SrVZnF6 (P312) was studied in r²SCAN+D3(BJ), where its formation enthalpy equals -3.26 eV atom⁻¹.